At the DFT (r2SCAN) level, a pair made of substitutional C on the As site and a vacant As site in zinc blende AlAs (F4̄3m, #216) (charge state 0, Cs symmetry) (remark: the defect has a further local mode, which wasn't calculated) shows a C–Al separation averaged over 3 neighbours of the defect's carbon atom (64-site supercell, single-k-point sampling) of 2.010 angstrom and a net spin magnetic moment of 0 μB.